We ran transition-state theory on HSE06-D3(BJ)//r2SCAN+rVV10 on the reaction SiH3Cl(g) → SiH2Cl* + H* (dissociative adsorption; SiH2Cl goes to the Ge atom and H to the Si atom) at neighbouring atoms of two dimers in one row (bare Si and bare Ge) on clean Si(001)-(2×1) (lateral cell area of 2.36 nm²) (remark: r2SCAN+rVV10 missed its lab check on barriers; a state with two lone dangling bonds may have a lower, spin-polarized form) and found that its log₁₀ of the first-order rate constant for reaction from the adsorbed state, in s⁻¹, at 800 °C is 9.2 and its log₁₀ of the first-order rate constant for reaction from the adsorbed state, in s⁻¹, at 1000 °C is 9.6.

We ran vdW-DF2 on SiHMe3 adsorbed on bare cubic TaN(100), distorted (adsorbed without dissociation, 0.65/nm²) (remark: the thin slab distorts; the surface is metastable, as it has a lower form; at best metastable, as a reacted form is lower in r2SCAN+rVV10) and found that its shortest bond length between an H atom of the adsorbate and an Ta atom of the surface is 2.06 Å.